Computed values

clean Mo(110) surface, band of the Mo-O stretch of O bonded to Mo (one mode per cell) at the reacting site after the step MoOCl4 → MoOCl3* + Cl*, 1.1 nm² supercell by PBEsol (remark: the product may have lower forms) -> d_avg of the bonds involved in the stretching mode 1.694 Å